Calculated properties

Calculations on a (0 1 0) slab of SrLaAgSe3 in No. 11 (8.5 Å film) with mBEEF yield a calculated smallest direct gap of 2.266 eV. With SCAN+rVV10, we obtain for Ag8PdZnAl2 in No. 99 (middle pair) (remark: doubtful: it includes the strain energy of another functional's geometry) an interaction energy of the pair (negative for attraction) of -0.151 eV. With DFT (r2SCAN), we obtain for Sr4CuNi3Ge2Si2 in No. 42 a density of states within about 0.4 eV of the Fermi level of 0.622 states/eV per atom. With DFT (LDA), we obtain for the (010) surface of U2CrN3 in Immm (5.5 Å film) a surface energy of 2.74 J/m². With hybrid DFT (HSE06), we obtain for CdGePAs in No. 9 a lattice constant a of 8.306 Å, a lattice constant b of 8.308 Å, a lattice constant c of 6.877 Å, a density of 5.064 g/cm³, a mean distance to the nearest neighbour of 2.421 Å and a β of the conventional cell of 126.5 °. With DFT (r2SCAN), we obtain for a (0 0 1) slab of barium hexafluorostannate (BaSnF6) in No. 225 (9.1 Å film) an ionization energy of 9.36 eV. Calculations on ordered Ga0.25Al0.75P0.5Sb0.5 in No. 8 with TM yield a calculated band gap of 0.69 eV. Calculations on a film, in (10-11) orientation, of MgAg3Ga3 (about 13 Å thick (on the ordered crystal's own axes), with Zn for the outermost Ag) with DFT-PBEsol yield a mean distance to the nearest neighbour of 2.619 Å, a height between the outermost atoms of 9.911 Å and a distance from a replaced site to the nearest atom of the rest of the film of 2.529 Å. Calculations on Ir3Pt in I4/mmm with DFT-PBEsol yield a density of states within about 0.4 eV of the Fermi level of 1.095 states/eV per atom. With hybrid DFT (HSE06), we obtain for the (110) surface of V5RhPt4 in P4/mmm (3.8 Å film) (remark: doubtful: it includes the strain energy of another functional's geometry) a surface energy of 2.69 J/m². Calculations on a F substitutional on Cl (F_{Cl}) (6-fold site) in RbCl2 in No. 139 (1 in 20) with DFT-PBEsol yield a substitution energy of -1.21 eV. With DFT (r2SCAN), we obtain for a Ca substitutional on Sr (Ca_{Sr}) (18-fold site) in Sr5InAl8 in No. 166 (1 in 20) a lattice constant a of 5.876 Å, a lattice constant c of 35.99 Å, a mean distance from the doped site to its 18 nearest neighbours of 3.811 Å and a change in volume per atom of -0.408 %. With HISS, we obtain for a film, in (10-11) orientation, of Mg2LaAs2 (about 10 Å thick (on the ordered crystal's own axes), with Bi for the outermost As) a density of states within about 0.2 eV of the Fermi level of 0.474 states/eV per atom. Calculations on a (1 1 0) slab of beryllium hydride (BeH2) in No. 122 (11.1 Å film) with DFT-PBEsol yield an electron affinity of 3.88 eV. Calculations on a (110) film of Cs2TlMnCl6 (about 8 Å thick (on the ordered crystal's own axes), with F for the outermost Cl) with DFT (r2SCAN) yield an electron affinity of 4.37 eV. Calculations on a Cd substitutional on Zr (Cd_{Zr}) in rock-salt zirconium monocarbide in No. 225 (12.5% Cd) with DFT-PBEsol yield a density of states within about 0.4 eV of the Fermi level of 0.303 states/eV per atom.